Computed values

- vacuum-separated ZrO<sub>2</sub> (111) slab containing 5 cation planes and constructed from the non-centrosymmetric orthorhombic structure (space group Pca2_1), peroxide-type oxygen adsorption on both sides, 1 O per side per 46 Å² cell, polar c-axis: r2SCAN+rVV10 (remark: not checked against measurements; it may have no barrier to the lower form; only metastable) mean bond length of O bound to 2 cations (at the polarization's negative face) 2.01 Å, mean Bader charge of O bound to 2 cations (at the polarization's negative face) -1.24 e, mean bond length of O bound to 3 cations (at the polarization's negative face) 2.14 Å, mean Bader charge of O bound to 3 cations (at the polarization's negative face) -1.32 e, mean bond length of O bound to 4 cations (at the polarization's negative face) 2.20 Å, mean Bader charge of O bound to 4 cations (at the polarization's negative face) -1.33 e
- a free-standing (001) film of 8 cation layers cut from polar orthorhombic (Pca21) Hf0.5Zr0.5O2, polar axis c, Hf and Zr in alternate planes, bare, faces named by its polarization as cut: r2SCAN+rVV10 (remark: not checked against measurements; the film left that phase as it relaxed, and what it became depends on the search) mean bond length of O bound to 2 cations (at the polarization's negative face) 2.02 Å, mean Bader charge of O bound to 2 cations (at the polarization's negative face) -1.27 e, mean bond length of O bound to 3 cations (at the polarization's negative face) 2.09 Å, mean Bader charge of O bound to 3 cations (at the polarization's negative face) -1.32 e
- freestanding (010)-oriented nonpolar Pbcn HfO<sub>2</sub> thin film with a thickness of 6 cation layers, Miller indices referred to a 4.9 × 5.7 × 5.2 Å cell, clean surface: r2SCAN+rVV10 (remark: not checked against measurements) mean bond length of O bound to 2 cations (at the surface) 2.01 Å, mean Bader charge of O bound to 2 cations (at the surface) -1.28 e, mean bond length of O bound to 3 cations (at the surface) 2.07 Å, mean Bader charge of O bound to 3 cations (at the surface) -1.31 e
- unsupported 6-cation-layer slab model of the rutile (P42/mnm) TiO<sub>2</sub> (101) surface, nothing adsorbed on either face: r2SCAN+rVV10 (remark: not checked against measurements) mean bond length of O bound to 2 cations (at the surface) 1.84 Å, mean Bader charge of O bound to 2 cations (at the surface) -1.10 e, mean bond length of O bound to 3 cations (at the surface) 2.01 Å, mean Bader charge of O bound to 3 cations (at the surface) -1.21 e
- a free-standing (100) film of 2 cation layers cut from cubic (fluorite, Fm-3m) CeO2, bare: r2SCAN+rVV10 (remark: not checked against measurements; it may have no barrier to the lower form; only metastable) mean bond length of O bound to 2 cations (at the face with the lower vacuum level) 2.16 Å, mean Bader charge of O bound to 2 cations (at the face with the lower vacuum level) -1.12 e, mean bond length of O bound to 4 cations (at the face with the lower vacuum level) 2.37 Å, mean Bader charge of O bound to 4 cations (at the face with the lower vacuum level) -1.20 e
- freestanding (001)-oriented film of SnO<sub>2</sub> in the α-PbO<sub>2</sub> structure (Pbcn, 4 cation layers thick), Miller indices referred to a 4.7 × 5.7 × 5.2 Å cell, clean surface: r2SCAN+rVV10 (remark: not checked against measurements; it may have no barrier to the lower form; only metastable) mean bond length of O bound to 2 cations (at the face with the higher vacuum level) 1.98 Å, mean Bader charge of O bound to 2 cations (at the face with the higher vacuum level) -1.19 e, mean bond length of O bound to 3 cations (at the face with the higher vacuum level) 2.13 Å, mean Bader charge of O bound to 3 cations (at the face with the higher vacuum level) -1.27 e
- a free-standing (001) film of 6 cation layers cut from α-PbO2-type (Pbcn) GeO2, indexed on a 4.3 × 5.3 × 4.8 Å cell, bare: r2SCAN+rVV10 (remark: not checked against measurements) mean bond length of O bound to 2 cations (at the surface) 1.80 Å, mean Bader charge of O bound to 2 cations (at the surface) -1.22 e